| Formula | Space group | Theory | Result |
|---|---|---|---|
| SrSn2Te3 | Pmc2_1 | r2SCAN+rVV10 | calculated least direct gap 0.72 eV; calculated band gap with spin-orbit coupling 0.66 eV |
| rhombohedral AgSbTe2 | - | r2SCAN+rVV10 | interband ε2 (0.5 eV) 0.02; interband ε2 (0.75 eV) 1.3; interband ε2 (1 eV) 14; interband ε2 (1.25 eV) 41; interband ε2 (1.5 eV) 58; interband ε2 (2 eV) 77 |